## OH/NH-covered β-Si3N4(0001), with 6.0 OH nm⁻² and 6.0 NH nm⁻², reaction O-H* + RuCp2 → O-Ru(C5H5)* + CpH (RuCp2 = bis(cyclopentadienyl)ruthenium), A = 1.50 nm², P = 10 Pa
transition-state theory on rev-vdW-DF2//r2SCAN+rVV10 results
remark: this method missed its lab check on sticking probabilities; the slab has a lower form
log10 of the site-normalised net rate (s⁻¹) at 150 °C, parallel reactions not considered: -18.3
log10 of the site-normalised net rate (s⁻¹) at 250 °C, parallel reactions not considered: -13.8
log10 of the site-normalised net rate (s⁻¹) at 350 °C, parallel reactions not considered: -10.8
log10 of the site-normalised net rate (s⁻¹) at 450 °C, parallel reactions not considered: -8.8

## methylated a-SiO2 (SiOCH model, 2.8 Si-CH3/nm², 1.4 OH/nm²) after the reaction O-H* + MoOCl4 → O-MoOCl3* + HCl, reaction MoOCl3* + H2 → MoHOCl2* + HCl, A = 1.45 nm², P = 10 Pa
transition-state theory on optB88-vdW//r2SCAN+rVV10 results
remark: not checked against measurements; one patch of a glass that a learned potential made; the reference surface relaxed to a lower form; the slab may have a lower form
log10 of the site-normalised net rate (s⁻¹) at 150 °C, parallel reactions not considered: -12.0
log10 of the site-normalised net rate (s⁻¹) at 250 °C, parallel reactions not considered: -9.3
log10 of the site-normalised net rate (s⁻¹) at 350 °C, parallel reactions not considered: -7.4
log10 of the site-normalised net rate (s⁻¹) at 450 °C, parallel reactions not considered: -6.0

## bare Ru(0001) slab, reaction [C5H14NSi]* + HfI4 → I* + [C5H14NSi]HfI3* at a full inhibitor layer of (dimethylamino)trimethylsilane (bound by SiMe3(NMe2) → SiC5H14N* + ½ H2; 1.9 per nm²), A = 1.57 nm², P = 10 Pa
transition-state theory on r2SCAN+rVV10 results
remark: not checked against measurements; an unconfirmed saddle; the product can fall back, so it assumes a further step that takes 1 s; with estimated vibrations
log10 of the site-normalised net rate (s⁻¹) at 150 °C, parallel reactions not considered: -4.7
log10 of the site-normalised net rate (s⁻¹) at 250 °C, parallel reactions not considered: -6.5
log10 of the site-normalised net rate (s⁻¹) at 350 °C, parallel reactions not considered: -7.7

## amorphous Al2O3 surface with an OH density of 7.2 nm⁻², reaction O-H* + MoO2Cl2 → O-MoO2Cl* + HCl at a full inhibitor layer of methanethiol (bound by MeSH + OH* → CH3S* + H2O; 4.5 per nm²), A = 1.11 nm², P = 10 Pa
transition-state theory on r2SCAN+rVV10 results
remark: not checked against measurements; one patch of a glass that a learned potential made; the slab has a lower form; with estimated vibrations
log10 of the site-normalised net rate (s⁻¹) at 250 °C, parallel reactions not considered: -3.8
log10 of the site-normalised net rate (s⁻¹) at 400 °C, parallel reactions not considered: -3.0
log10 of the site-normalised net rate (s⁻¹) at 550 °C, parallel reactions not considered: -2.5

## bare Mo(110) slab, reaction MoO2Cl2 → MoO2Cl* + Cl* at a full inhibitor layer of ethanethiol (bound by EtSH → C2H5S* + ½ H2; 5.9 per nm²), less one molecule per cell,, A = 1.54 nm², P = 10 Pa
transition-state theory on rev-vdW-DF2//r2SCAN+rVV10 results
remark: not checked against measurements; from a constrained structure, not a true saddle; the adsorbed precursor is ionized, so this holds only at about one per cell; the rate leaves out the wait in a deeper state, so may be far too fast; the top may be a constrained point on the way into the layer; with estimated vibrations
log10 of the site-normalised net rate (s⁻¹) at 250 °C, parallel reactions not considered: 4.2
log10 of the site-normalised net rate (s⁻¹) at 400 °C, parallel reactions not considered: 4.0
log10 of the site-normalised net rate (s⁻¹) at 550 °C, parallel reactions not considered: 3.5

## amorphous HfO2 surface with an OH density of 6.7 nm⁻², reaction O-H* + Hf(MeCp)2Me2 → O-Hf(MeCp)2Me* + CH4 (Hf(MeCp)2Me2 = dimethylbis(methylcyclopentadienyl)hafnium) at a full inhibitor layer of butanethiol (bound by BuSH + OH* → C4H9S* + H2O; 3.3 per nm²), A = 1.19 nm², P = 10 Pa
transition-state theory on r2SCAN+rVV10 results
remark: not checked against measurements; a surface atom is drawn up, over an unknown barrier; an unconfirmed saddle; one patch of a glass that a learned potential made; with estimated vibrations
log10 of the site-normalised net rate (s⁻¹) at 150 °C, parallel reactions not considered: -20.7
log10 of the site-normalised net rate (s⁻¹) at 250 °C, parallel reactions not considered: -17.3
log10 of the site-normalised net rate (s⁻¹) at 350 °C, parallel reactions not considered: -15.1

## amorphous InGaZnO4 with 6.9 OH per nm², reaction O-H* + MoO2Cl2 → O-MoOCl2(OH)*, 1.16 nm² cell, gas at 10 Pa
transition-state theory on rev-vdW-DF2//r2SCAN+rVV10 results
remark: this method missed its lab check on sticking probabilities; a lower path may exist; one patch of a glass that a learned potential made; the adsorbed molecule has a nearly broken bond; the product can fall back, so it assumes a further step that takes 1 s; the slab has a lower form; with estimated vibrations
log10 of the site-normalised net rate (s⁻¹) at 150 °C, parallel reactions not considered: -1.4
log10 of the site-normalised net rate (s⁻¹) at 250 °C, parallel reactions not considered: -1.5
log10 of the site-normalised net rate (s⁻¹) at 350 °C, parallel reactions not considered: -3.3
log10 of the site-normalised net rate (s⁻¹) at 450 °C, parallel reactions not considered: -4.6

## bare Cu(111) slab, reaction RuO4 → RuO3* + O* at a full inhibitor layer of butanoic acid (bound by nPrCOOH → C4H7O2* + ½ H2; 6.1 per nm²), less one molecule per cell,, A = 1.48 nm², P = 10 Pa
transition-state theory on optB88-vdW//r2SCAN+rVV10 results
remark: not checked against measurements; from a constrained structure, not a true saddle; the adsorbed precursor is ionized, so this holds only at about one per cell; the inhibitors move aside, over an unknown barrier; the rate leaves out the wait in a deeper state, so may be far too fast; the top may be a constrained point on the way into the layer; with estimated vibrations
log10 of the site-normalised net rate (s⁻¹) at 150 °C, parallel reactions not considered: 4.3
log10 of the site-normalised net rate (s⁻¹) at 250 °C, parallel reactions not considered: 4.2
log10 of the site-normalised net rate (s⁻¹) at 350 °C, parallel reactions not considered: 2.5

## amorphous WO3, OH coverage 4.1 nm⁻² (native WOx model), reaction Hf(OiPr)4 → Hf(OiPr)3* + OiPr* (Hf(OiPr)4 = tetraisopropoxohafnium), A = 1.46 nm², P = 10 Pa
transition-state theory on HSE06-D3(BJ)//r2SCAN+rVV10 results
remark: r2SCAN+rVV10 missed its lab check on sticking probabilities; one patch of a glass that a learned potential made; the product can fall back, so it assumes a further step that takes 1 s; with estimated vibrations
log10 of the site-normalised net rate (s⁻¹) at 150 °C, parallel reactions not considered: -2.6
log10 of the site-normalised net rate (s⁻¹) at 250 °C, parallel reactions not considered: -3.7
log10 of the site-normalised net rate (s⁻¹) at 350 °C, parallel reactions not considered: -6.1
log10 of the site-normalised net rate (s⁻¹) at 450 °C, parallel reactions not considered: -7.9

## bare (100) face of TiN, reaction Mo(PhEt)2 → C16H19Mo* + H* (by C-H scission, on the surface's metal atoms; Mo(PhEt)2 = bis(ethylbenzene)molybdenum) at a full inhibitor layer of ethanol (bound by EtOH → C2H5O* + ½ H2; 6.7 per nm²), A = 1.78 nm², P = 10 Pa
transition-state theory on rev-vdW-DF2//r2SCAN+rVV10 results
remark: not checked against measurements; assumes that the H is carried off; its electronic state is in doubt; no saddle was found; other bonds change too; the products lie above the transition state; with estimated vibrations
log10 of the site-normalised net rate (s⁻¹) at 150 °C, parallel reactions not considered: -25.3
log10 of the site-normalised net rate (s⁻¹) at 250 °C, parallel reactions not considered: -20.7
log10 of the site-normalised net rate (s⁻¹) at 350 °C, parallel reactions not considered: -17.5

## bare W(110) slab, reaction HfCp(NMe2)3 → C11H22HfN3* + H* (by C-H scission; HfCp(NMe2)3 = (cyclopentadienyl)tris(dimethylamido)hafnium) at a full inhibitor layer of butanoic acid (bound by nPrCOOH → C4H7O* + O* + ½ H2; 4.0 per nm²), A = 1.48 nm², P = 10 Pa
transition-state theory on r2SCAN+rVV10 results
remark: not checked against measurements; a product has no bond to the surface, and might desorb; assumes that the H is carried off; with estimated vibrations
log10 of the site-normalised net rate (s⁻¹) at 150 °C, parallel reactions not considered: -5.2
log10 of the site-normalised net rate (s⁻¹) at 250 °C, parallel reactions not considered: -5.6
log10 of the site-normalised net rate (s⁻¹) at 350 °C, parallel reactions not considered: -5.8

## amorphous TiO2 surface with an OH density of 4.1 nm⁻², reaction O-H* + Ru(tmm)(CO)3 → O-Ru(CO)3(tmm·H)* (Ru(tmm)(CO)3 = tricarbonyl(trimethylenemethane)ruthenium) at a full inhibitor layer of butylphosphonic acid (bound by BuPO3H2 + OH* → PC4H10O3* + H2O; 3.4 per nm²), A = 1.46 nm², P = 10 Pa
transition-state theory on HSE06-D3(BJ)//r2SCAN+rVV10 results
remark: not checked against measurements; from a constrained structure, not a true saddle; one patch of a glass that a learned potential made; the final products' energy is unknown; with estimated vibrations
log10 of the site-normalised net rate (s⁻¹) at 150 °C, parallel reactions not considered: -63.8
log10 of the site-normalised net rate (s⁻¹) at 250 °C, parallel reactions not considered: -51.8
log10 of the site-normalised net rate (s⁻¹) at 350 °C, parallel reactions not considered: -43.6

## 2×1 reconstruction of the Si0.5Ge0.5 (100) surface terminated with one chlorine per dimerized atom, reaction Si2H6 → SiH2(SiH3)* + H* (opening one of the surface's Si-Ge bonds), A = 1.22 nm², P = 10 Pa
transition-state theory on optB88-vdW//r2SCAN+rVV10 results
remark: r2SCAN+rVV10 missed its lab check on sticking probabilities; a lower path may exist; a lower, reacted state exists; one random arrangement of the alloy; the product can fall back, so it assumes a further step that takes 1 s; with estimated vibrations
log10 of the site-normalised net rate (s⁻¹) at 150 °C, parallel reactions not considered: -17.1
log10 of the site-normalised net rate (s⁻¹) at 250 °C, parallel reactions not considered: -14.5
log10 of the site-normalised net rate (s⁻¹) at 350 °C, parallel reactions not considered: -14.2
log10 of the site-normalised net rate (s⁻¹) at 450 °C, parallel reactions not considered: -14.0